Simulation summary

According to SevenNet-l3i5 (machine-learned potential), Cs6AgAuO2 in P-6m2 has a ΔE_f of -0.6 eV/atom.
According to HSE06 hybrid DFT, YOs2Ge2 in I4/mmm has a ΔE_f of -0.5 eV/atom.
According to HSE06 hybrid DFT, CrAsS2 in C2/m has a ΔE_f of -0.5 eV/atom.
At the RPA@PBEsol level, FeCo2Rh in Pmm2 (remark: not the ground state; doubtful: it includes the strain energy of another functional's geometry) shows a ΔE_f of 0.0 eV/atom.
At the MS-PBEl level, PtNiAl2 in P4/mmm shows a ΔE_f of -0.9 eV/atom.
According to r2SCAN meta-GGA, Sc2Cu2Al2InSn in Cmmm has a ΔE_f of -0.3 eV/atom.
According to BEEF-vdW, Cu2CdIn2Se5 in Cm (remark: doubtful: it includes the strain energy of another functional's geometry) has a ΔE_f of -0.4 eV/atom.
At the r2SCAN-L level, HgCd5Se3Te3 in Pm shows a ΔE_f of -0.5 eV/atom.
At the r2SCAN+rVV10 level, Y4Ni2ZnGa in R-3m shows a ΔE_f of -0.4 eV/atom.
At the r2SCAN meta-GGA level, Ag2Cu2CrTe4 in C2/m shows a ΔE_f of -0.1 eV/atom.
At the r2SCAN meta-GGA level, ZrHfSi in I4/mmm shows a ΔE_f of -0.7 eV/atom.
According to r2SCAN meta-GGA, AgAuGa2Se4 in Ama2 has a ΔE_f of -0.4 eV/atom.
At the GGA-PBEsol level, Cd2Zn5S7 in R3m shows a ΔE_f of -0.7 eV/atom.
At the PET-OMat-S+D3(BJ) (machine-learned potential) level, Ga6TeSe2S3 in P3m1 shows a ΔE_f of -0.6 eV/atom.
According to MACE-MPA-0 (machine-learned potential), CaMg3Ge8O20 in Pm has a ΔE_f of -2.1 eV/atom.
At the GGA-PBEsol level, Ti2V6SiGe3 in C2 shows a ΔE_f of -0.4 eV/atom.
According to DFT-LDA, Hf2PdS6 in P-1 (remark: doubtful: it includes the strain energy of another functional's geometry) has a ΔE_f of -1.2 eV/atom.
At the r2SCAN meta-GGA level, SrCF in C2/m shows a ΔE_f of -2.2 eV/atom.
At the r2SCAN meta-GGA level, Zr6Zn7 in R-3m shows a ΔE_f of -0.3 eV/atom.
According to PET-OMat-S (machine-learned potential), Y2Rh5P2 in P4/mmm has a ΔE_f of -1.0 eV/atom.
According to HSE06 hybrid DFT, HAlSO5 in C2/c has a ΔE_f of -2.0 eV/atom.
According to r2SCAN meta-GGA, Zr6NO in R-3 has a ΔE_f of -1.3 eV/atom.
At the GGA-PBEsol level, Co2TaN3 in C2/m shows a ΔE_f of -0.2 eV/atom.
According to HSE06 hybrid DFT, Ag4MoTe4 in I-42m (remark: doubtful: it includes the strain energy of another functional's geometry) has a ΔE_f of 0.0 eV/atom.